DFT results

VSb₃Se₈ (space group R3̄m), two-dimensional (2D) nanosheet, 1 layer
functional: DFT-LDA
remark: doubtful
spin polarisation near the Fermi level: 37.35 %

Sr2FeNiO6 (space group Fm-3m)
functional: r2SCAN meta-GGA
remark: doubtful
spin polarisation near the Fermi level: -15.39 %

Cs2KVCl6 (space group Fm-3m), Mn substituting for V, 1 in 4
functional: DFT (PBEsol)
spin polarisation near the Fermi level: 100 %
net spin moment of the cell: 10 μB
largest spin moment on one atom: 3.996 μB

Heusler MnCo₂Si (space group Fm3̄m)
functional: r2SCAN+rVV10
remark: doubtful: the average over energy may be far from the value at the Fermi level itself, and can even change the other way
spin polarisation near the Fermi level: 86.84 %

SrMoF₆ (space group R3̄), O atom occupying a F lattice site, 4.17% O
functional: r2SCAN meta-GGA
spin polarisation near the Fermi level: 100 %
net spin moment of the cell: 7 μB
largest spin moment on one atom: 1.263 μB

CoPt2Ni3 (space group Cm), (010) surface, 6.6 Å film
functional: r2SCAN meta-GGA
remark: doubtful
spin polarisation near the Fermi level: -60.20 %

LiTi₃Co₈Si₄ (space group Pm3̄m)
functional: DFT (PBEsol)
spin polarisation near the Fermi level: 28.14 %
largest spin moment on one atom: 0.658 μB
energy of mixing from TiCo2Si and LiCo2Si in the Fm-3m structure: -16.77 meV/atom

CePd₂Si₂ (100) (space group I4/mmm), 6.2 Å film
functional: DFT (PBEsol)
spin polarisation near the Fermi level: 55.41 %
largest spin moment on one atom: 0.869 μB

Co₂Al₃ (101̄1) (space group R3̄m), 4.7 Å film
functional: HSE12
remark: doubtful
spin polarisation near the Fermi level: 95.94 %

MgSc3S (space group Pm-3m), Fe substituting for Mg, 1 in 8
functional: SOGGA
spin polarisation near the Fermi level: -3.36 %
net spin moment of the cell: 1.322 μB
largest spin moment on one atom: 2.174 μB

Zr₃TiN (space group R3̄m), Fe atom occupying a Ti lattice site, 1 in 7
functional: r2SCAN meta-GGA
spin polarisation near the Fermi level: -7.06 %
largest spin moment on one atom: 3.065 μB

MnPd₄Al₅ (110) (space group P4/mmm), 8.5 Å film
functional: r2SCAN meta-GGA
remark: doubtful
spin polarisation near the Fermi level: -9.74 %

EuHg₃ (0001) (space group P6₃/mmc), 7.6 Å film
functional: HSE06 hybrid DFT
remark: not the ground state
spin polarisation near the Fermi level: 12.09 %
largest spin moment on one atom: 7.108 μB

RbMnVBr₆ (space group P312), neutral Br vacancy, 27-atom cell
functional: r2SCAN+rVV10
spin polarisation near the Fermi level: 100 %
net spin moment of the cell: 22 μB
largest spin moment on one atom: 4.591 μB

CePt₃B (space group Pm3̄m)
functional: DFT (PBEsol)
spin polarisation near the Fermi level: 41.82 %
largest spin moment on one atom: 0.517 μB

ErAuCu4 (space group F-43m)
functional: DFT (PBEsol)
spin polarisation near the Fermi level: -58.68 %
largest spin moment on one atom: 2.594 μB

Co₂Ge (100) (space group Pnma), 4.9 Å film
functional: HISS
remark: doubtful
spin polarisation near the Fermi level: 17.21 %

Ba₃ZrRu₂O₉ (space group P6₃/mmc), Cr atom occupying a Ru lattice site, 1 in 4
functional: r2SCAN meta-GGA
spin polarisation near the Fermi level: -3.75 %
largest spin moment on one atom: 2.255 μB

BaFeRhAs2 (space group I-4m2), neutral Rh-on-As antisite, 25-atom cell
functional: r2SCAN+rVV10
spin polarisation near the Fermi level: -4.76 %
largest spin moment on one atom: 3.063 μB

Cu3Au-type TiPt₃, Cr atom occupying a Ti lattice site, 1 in 8
functional: r2SCAN meta-GGA
spin polarisation near the Fermi level: 24.44 %
net spin moment of the cell: 4.031 μB
largest spin moment on one atom: 3.635 μB

Ni9In2Sn (space group P4/mmm), Pd substituting for Ni (site 1 of 4), 1 in 36
functional: DFT (PBEsol)
spin polarisation near the Fermi level: -20.01 %

Ti2Co3Ni (space group R-3m), Hf substituting for Ti, 1 in 8
functional: DFT (PBEsol)
spin polarisation near the Fermi level: -15.08 %
net spin moment of the cell: 5.472 μB
largest spin moment on one atom: 0.535 μB

RhMn₃Te₈ (space group R3̄m), two-dimensional (2D) nanosheet, 1 layer
functional: DFT (PBEsol)
remark: doubtful
spin polarisation near the Fermi level: 30.81 %

MnAuCuAl (110) (space group F4̄3m), 6.5 Å film
functional: r2SCAN meta-GGA
remark: doubtful
spin polarisation near the Fermi level: -18.49 %